hexagonal Al3AsSb2 [P6_3mc, No. 186], (10-10) face, 3.7 Å film / HSEsol (remark: doubtful: it includes the strain energy of another functional's geometry) / surface energy 0.54 J/m²
trigonal CaGeO6Se [P312, No. 149], (11-20) face, 7.3 Å film / DFT-LDA (remark: doubtful: it includes the strain energy of another functional's geometry) / surface energy 1.38 J/m²
monoclinic Pt2SnSr2 [C2/c, No. 15], (100) face, 9.8 Å film / vdW-DF-cx (remark: doubtful: it includes the strain energy of another functional's geometry) / surface energy 0.97 J/m²
tetragonal CuRh4 [I4/m, No. 87], (110) face, 8.4 Å film / HISS (remark: doubtful: it includes the strain energy of another functional's geometry) / surface energy 2.58 J/m²
tetragonal Al3NbNi2 [P4/mmm, No. 123], (110) face, 8.1 Å film / r2SCAN meta-GGA / surface energy 1.91 J/m²
NbTi5C6 [C2/m], (010) surface, 9.2 Å film / PET-OMat-S (machine-learned potential) / surface energy 3.30 J/m²
Au5Zn2 [C2/c], (001) surface, 11.0 Å film / r2SCAN meta-GGA / surface energy 0.90 J/m²
lithium azide (LiN3), (010) face, 6.6 Å film / optB86b-vdW (remark: doubtful: it includes the strain energy of another functional's geometry) / surface energy 0.34 J/m²
Cr2C [R-3m], (11-20) surface, 6.9 Å film / DFT (PBEsol) / surface energy 3.74 J/m²
tetragonal O2Ta [I4_1/a, No. 88], (110) face, 6.8 Å film / SevenNet-0 (machine-learned potential) / surface energy 0.95 J/m²
monoclinic Ru2Si [C2/m, No. 12], (001) face, 21.7 Å film / HSE12s (remark: doubtful: it includes the strain energy of another functional's geometry) / surface energy 2.44 J/m²
monoclinic AuBaScTe3 [P2_1/m, No. 11], (010) face, 13.0 Å film / rev-vdW-DF2 (remark: doubtful: it includes the strain energy of another functional's geometry) / surface energy 0.55 J/m²
tetragonal ordered Mg2In2.5Ga0.5 [P4/mmm, No. 123], (110) face, 9.1 Å film / DFT (PBEsol) / surface energy 0.66 J/m²
BaPdSbO6 [P312], (11-20) surface, 5.3 Å film / BLYP (remark: doubtful: it includes the strain energy of another functional's geometry) / surface energy 0.80 J/m²
tetragonal AuPt3 [P4/mmm, No. 123], (110) face, 3.9 Å film / r2SCAN meta-GGA / surface energy 1.87 J/m²
Au3In4Bi3 [P3m1], (11-20) surface, 6.7 Å film / r2SCAN+SOC (remark: doubtful: it includes the strain energy of another functional's geometry) / surface energy 0.39 J/m²
tetragonal CGaTi3 [P4/mbm, No. 127], (100) face, 5.8 Å film / PET-OMAD-S (machine-learned potential) (remark: doubtful) / surface energy 2.22 J/m²
tetragonal MgTi2Zr3 [P4/mmm, No. 123], (110) face, 8.5 Å film / EAM (force field) / surface energy 1.43 J/m²
rhombohedral AuBaPd2 [R-3m, No. 166], (10-10) face, 8.0 Å film / r2SCAN meta-GGA / surface energy 1.08 J/m²
LaPtGa2 [Cmcm], (100) surface, 8.7 Å film / MACE-MPA-0 (machine-learned potential) / surface energy 0.98 J/m²
trigonal O6Os2Sr [P-31m, No. 162], (10-11) face, 10.2 Å film / r2SCAN meta-GGA / surface energy 0.77 J/m²
MnFeCoNi [I-4m2], (100) surface, 3.5 Å film / DFT (PBEsol) / surface energy 2.72 J/m²
orthorhombic AuCu3 [Pmmm, No. 47], (110) face, 8.6 Å film / HSE06 hybrid DFT (remark: doubtful: it includes the strain energy of another functional's geometry) / surface energy 1.13 J/m²
orthorhombic Ag2CuSn [Pmmn, No. 59], (100) face, 9.2 Å film / r2SCAN meta-GGA / surface energy 0.73 J/m²